At the TASK level, substitutional nitrogen on the oxygen site in the vicinity of the polar-face 4H-SiC/SiO$_2$ interface (a-SiO$_2$, 0.9 Å from interface 1 with the Si-terminated (0001) face of 4H-SiC, 2-Si-bonded site) (remark: one site in one model; its rebonding leaves an atom further out short of a bond; the same calculation in HSE06 missed its lab check) shows an effective correlation energy U_eff at charge state 0 of 1.33 eV.
According to scalar-relativistic MP2, an isolated neutral Os–Tl atom pair (lowest-energy electronic solution found, classical scattering integral over the repulsive part of the pair potential, energy as E$_{CM}$) (remark: not checked against measurements; less sure, as one determinant describes the pair poorly) has a MTCS at 100 eV of 5.95 Å² and a MTCS at 300 eV of 3.93 Å².
At the HSE06 on r²SCAN geometries level, the O atom (of those within 4 Å) whose 1s level changes most at an O vacancy holding two H (charge 0) in amorphous In-Zn oxide (In:Zn = 5:1) (remark: such values missed their lab check; a learned potential made the glass; some sites aren't minima in HSE06; some sites include a lasting rearrangement of the glass) shows an unsigned ¹⁷O QCC (C_Q), avg. of 8 sites of 3.24 MHz, a smallest magnitude of C_Q = e²qQ/h for ¹⁷O among 8 sites of 2.06 MHz, a greatest magnitude of C_Q = e²qQ/h for ¹⁷O among 8 sites of 4.57 MHz, a standard deviation (1σ) of the magnitude of the ¹⁷O quadrupolar coupling constant C_Q over 8 sites of 1.05 MHz, an absolute value of C_Q(¹⁷O), averaged over the 3 sites with 3 In + 1 Zn coordination of 4.02 MHz and a mean ¹⁷O abs(C_Q), 4 sites bonded to 4 In of 2.32 MHz.
According to r²SCAN+rVV10//rev-vdW-DF2, the reaction CH3OH* → CH3O* + H* on Ru(10-15) precovered with 1.8 PhEt per nm² (1.69 nm² cell, PhEt: ethylbenzene) (remark: not checked against measurements) has a ΔE of reaction with adsorbates at infinite separation of -1.18 eV.
According to non-spin-polarized r²SCAN+rVV10//rev-vdW-DF2 in VASP, the reaction Ta((CH3)3CNH)(NH2)* + H* → Ta(NH2)* + (CH3)3CNH2* on ε-TaN(10-11) (remark: the same calculation in rev-vdW-DF2 missed its lab check; these minima needn't be the lowest) has an E$_{TS}$ − E$_{min}$, with min the local minimum just before the transition state of 2.094 eV.
According to r²SCAN+rVV10 + transition-state theory with a kT/h prefactor, an N dangling bond (backed by three Si) near the interface of Si3N4 on Si(111) (5.2 Å into the amorphous Si3N4 from interface 1, total charge 0, reaction: N-H + H′2 → N-H′ + HH′) (remark: one path at one site in one model; not checked against measurements) has a log10 of the ZPE-corrected forward rate constant in s⁻¹ at 125 °C of -4.8, a log10 of the ZPE-corrected forward rate constant in s⁻¹ at 400 °C of 2.7, a base-10 logarithm of the reverse rate constant (s⁻¹) including zero-point energy at 125 °C of -4.8 and a base-10 logarithm of the reverse rate constant (s⁻¹) including zero-point energy at 400 °C of 2.7.
According to HSE06-D3(BJ) on r²SCAN+rVV10 geometries, a ZrS$_2$-supported ZrSSe layer (S-Zr-Se bottom to top) in AbC CbA registry (stacking listed bottom to top, anions in uppercase, layers strained to a common in-plane lattice constant) (remark: not checked against measurements) has a ΔV (top vacuum − bottom vacuum) of -46.6 mV.
At the rev-vdW-DF2 level, the band of the rock of CH3 bonded to Si (mixed with the antisymmetric Si-C stretch of CH3 bonded to Si; the lower in wavenumber of 2 such; one mode per cell) at the reacting site after the step O-H* + SiMe3(OEt) → O-SiMe2(OEt)* + CH4 on OH-terminated amorphous SiO$_2$ (4.1 OH nm⁻²) (1.5 nm² supercell) (remark: such values missed their lab check in r2SCAN+rVV10; one small patch, and a learned potential made the glass; the product may have lower forms) shows a harmonic vibrational frequency of 674 1/cm.
At the PBEsol level, the band of the Si-H stretch of SiH bonded to three Si (2 modes per cell) beside the reacting site before the step SiHCl3(g) → SiHCl2* + Cl* (at two bonded surface atoms (bare Ge and bare Ge)) on otherwise hydrogen-terminated Si(110) surface (1.3 nm² supercell) shows a mean bond distance of the stretching bonds of 1.508 angstrom.
According to HISS, Zn on In's site next to a vacancy of In in bixbyite In2O3 [Ia-3] (on the In site with 6 O neighbours at a mean 2.18 Å and the In site with 6 O neighbours at a mean 2.19 Å, net spin 0 μB at charge -2 and 1 μB at charge -3, in a metastable form at charge -2) (remark: one charge is never the lowest (negative U); the pair isn't bound at some charges) has a generalized coordinate change ΔQ, charge states -2/-3 of 7.62 amu^½ Å and a maximum ionic displacement between the -2 and -3 charge states of 1.41 angstrom.
At the optB86b-vdW on r²SCAN geometries level, tungsten impurity atoms dissolved in cubic hafnium(IV) carbide [Fm$\bar{3}$m, no. 225] (chemical potentials bounded by the elemental phases or spontaneous vacancy formation, competing compounds not considered) (remark: the same calculation in r2SCAN missed its lab check; this route is in doubt) shows an activation energy for Hf-vacancy-mediated diffusion at equilibrium under Hf-rich conditions, referenced to the most stable site of 13.74 eV and a C-rich equilibrium activation enthalpy of diffusion via V_Hf, with its most stable site as the zero of energy of 12.32 eV.
At the r²SCAN+rVV10//rev-vdW-DF2 level, Ni(CO)$_4$ on the Ni-terminated (100) surface of δ-Ni$_2$Si (axes b < a < c) bearing 3.8 Cl atoms per nm² (1.05 nm² surface supercell) (remark: the same calculation in rev-vdW-DF2 missed its lab check on clean surfaces; the layer rearranges into a higher form than its reference, and a lower one may exist; it may split as it lands) shows an adsorbate binding energy (negative = attractive) of -2.19 eV.
At the r²SCAN level, an O atom (bonded to 1 In, 1 Ga and 1 Zn; 3.05 Å from the defect) at an O vacancy with one H 2.4 Å away (charge -1; as H on metal; the missing O was bonded to 2 Ga and 1 Zn; the metals nearest to the vacant site are Zn at 1.4 Å, Ga at 1.4 Å, Ga at 2.0 Å, Zn at 3.4 Å and Zn at 3.7 Å) in a-InGaZnO$_4$ cooled at a rate of 3 × 10¹² K/s (remark: not checked against measurements; a learned potential made the glass; it may ionize in a larger cell; metals trap two of the electrons, and in HSE06 such forms are almost never as stable as charge +1; without the cell's charged background, about 0.2 eV higher per unit of positive charge; with the core hole its sign may differ) shows an initial-state oxygen 1s core-electron binding energy minus its mean value in the film without defects of -0.45 eV and an initial-state O 1s core-level binding energy shift relative to the same atom in the defect-free structure of -0.22 eV.
At the r²SCAN+rVV10 level, polar orthorhombic (Pca21) HfO2 with Nd on 6.25% of the cation sites and compensating vacancies on 1.56% of the O sites ((111) film at +2% biaxial strain, one quasi-random Hf30Nd2O63 cell, uniform polarization reversal through the tetragonal structure) (remark: the tetragonal structure is no minimum here, so the path may pass by others) shows an anion switching displacement relative to the cations (mean) of 0.492 angstrom and an effective charge per anion over the polarization reversal path of -1.93 e.
According to r²SCAN+rVV10 with HSE06 band edges, C on As's site in Al4Sb3As [P-43m] (an ordered alloy) (remark: spin-orbit coupling matters here, and is left out; may be too deep; only probably shallow; this method missed its lab check) has an E(0/-1) - E$_{VBM}$ of 0.09 eV and an E$_{CBM}$ - E(0/-1) of 1.34 eV.
According to r²SCAN+rVV10, (Zn, Hf)-codoped w-AlN with Zn on 8.33% and Hf on 8.33% of cation sites (ε = +2% (biaxial), (0001) film, Al$_{40}$Zn$_4$Hf$_4$N$_{48}$ SQS supercell, collective wurtzite-to-wurtzite inversion via the layered-hexagonal geometry) (remark: this method missed its lab check; real films switch at far lower fields) has an intrinsic switching field from the maximum slope of the energy path, forward of 22.9 MV/cm and a homogeneous-switching coercive field from the path's steepest slope, backward of 23.1 MV/cm.